Simulation summary

We ran r2SCAN on orthorhombic K2Zn3SiAs4 in C222 and found that its shear modulus G is 16 GPa and its Young's modulus is 41 GPa.
We ran PBEsol on the (100) facet of tetragonal SrZnBi2 in I4/mmm and found that its surface energy per unit area is 0.54 J/m².
When the (110) facet of tetragonal Y3As2Te in I4/mmm is calculated with r2SCAN, the surface energy per unit area is 0.57 J/m².
We ran r2SCAN on ScHfPt6 in P63/mmc and found that its net spin moment is 0.00 μB/atom.
We ran PBE0 on tetragonal K2BeSnTe4 in I-42m and found that its calculated band gap is 2.16 eV.
We ran r2SCAN+rVV10 on wurtzite InSb and found that its shear modulus G is 22 GPa and its Young's modulus is 57 GPa. As measured, InSb (zincblende, F-43m) has a shear modulus of 24.2 GPa (isotropic polycrystal average) and a Young's modulus of 61.9 GPa (isotropic polycrystal average).
We ran r2SCAN's bands fitted to HSE06's (with spin-orbit coupling) on orthorhombic Sr3P4 in Fdd2 (temperature: 600, bands: hse06, doping: 19) and found that its signed HSE06+SOC energy gap of the underlying bands (negative = overlap) is 1.49 eV.
When Mg2Ge3O8 in C2/m is calculated with MPB, on r2SCAN with the gap of HSE06, the minimum pitch between two waveguides at 532 nm is 1310 nm.
We ran AMSET without the carriers' screening of phonons (r2SCAN's bands fitted to HSE06's, with spin-orbit coupling) on trigonal MgCd7O8 in P3m1 and found that its AMSET hole drift mobility at T = 600 K is 3 cm2/V·s, its AMSET power factor S²σ at optimal hole doping at 600 K is 6.2 μW/(cm K²), its S (AMSET, p = 10¹⁹ cm⁻³, T = 600 K) is 514 uV/K, its dimensionless figure of merit at 600 K, optimized over hole concentration, for an assumed phonon thermal conductivity is 0.30, its hole drift mobility along the second-best axis at T = 600 K from AMSET is 3 cm2/V·s and its hole POP scattering rate at 600 K (undoped crystal) is 245.8 per ps.
We ran G0W0 from r2SCAN (with r2SCAN's spin-orbit coupling added) on orthorhombic ScInTe3 in Cmc21 and found that its calculated lowest direct G₀W₀ quasiparticle gap including SOC is 1.45 eV and its calculated energy of the minimum direct gap above Eg in G₀W₀ with SO coupling is 0.10 eV.
When monoclinic Al9Si2O16(BO3) in Cm is calculated with r2SCAN0 (remark: without LO-TO splitting), the highest optical phonon frequency at Γ is 1398 1/cm.
We ran r2SCAN on the (101) facet of monoclinic Mg2CdSe3 in Cc and found that its surface energy per unit area is 0.48 J/m².
We ran r2SCAN on trigonal CaZn7O8 in P3m1 and found that its lattice thermal conductivity along the most conductive direction at 300 K (BTE, r2SCAN) is 13.64 W/(m K).
We ran r2SCAN on the (001) facet of stannite Cu2BeSnS4 and found that its surface energy per unit area is 0.52 J/m².
When tetragonal Cd2OTe in I-42d is calculated with HSE06 with spin-orbit coupling where it matters, averaged at 300 K, over all directions, the average hole effective mass (HSE06) is 1.53 m0.
When orthorhombic Ta2O5 in Pmmn is calculated with r2SCANh, the formation energy from the elements is -3.09 eV atom⁻¹. As measured, Ta2O5 (phase not stated) has a formation enthalpy of -2090.9 kJ/mol, or -3.0958 eV/atom (298 K).
We ran first-order quasi-harmonic phonons in HSE06 (with r2SCAN's k-mesh correction) on tetragonal MgAl2GeN4 in I-42m and found that its HSE06 volume at 300 K including vibrational effects is 11.10 Å³ per atom and its HSE06 share of the thermal expansion from γ > 0 modes offset by γ < 0 modes at 300 K is 2 %.
When triclinic Ni3Fe2(HPO3)4(SeO3)2·2H2O in P-1 is calculated with r2SCAN+U, the net spin moment is 0.00 μB/atom.
When ternary skutterudite Ge3Ir2Se3 in R-3 is calculated with r2SCAN, the net spin moment is 0.00 μB/atom.
We ran HSE06 on cubic Ag6HgBr8 in Fm-3m and found that its calculated minimum direct band gap is 1.96 eV.
When SrBi2Te4 in R-3m (temperature: 600, bands: hse06, doping: 19) is calculated with Boltzmann transport at a constant relaxation time (r2SCAN's bands fitted to HSE06's, with spin-orbit coupling), the thermopower at 600 K for 10¹⁹ cm⁻³ hole doping within the constant scattering time approximation is 328 uV/K, the hole conductivity effective mass at 600 K and a carrier concentration of 10¹⁹ cm⁻³ is 1.01 m0, the Nv*K* (p-type, 10¹⁹ cm⁻³, 600 K) is 0.8, the p-type power factor maximised over carrier concentration at 600 K for a 10 fs scattering time is 8.1 μW/(cm K²), the best-axis power factor S²σ at optimal hole doping at 600 K for a relaxation time of 10 fs is 10.7 μW/(cm K²) and the thermoelectric power factor (PF) anisotropy ratio, best/worst axis, with hole doping optimised for the best axis (T = 600 K) is 3.8.
We ran DD-RSH-CAM with spin-orbit coupling on Zn3InGaO6 in R3m and found that its calculated minimum direct energy gap less the fundamental gap with the dielectric-dependent range-separated hybrid DD-RSH-CAM is 0.00 eV.
When the (331) facet of cubic ScNi2Al in Fm-3m (spin-restricted) is calculated with r2SCAN, the work function is 3.65 eV.
We ran r2SCAN on Hf2ZnN in P63/mmc and found that its formation energy from the elements is -1.04 eV atom⁻¹.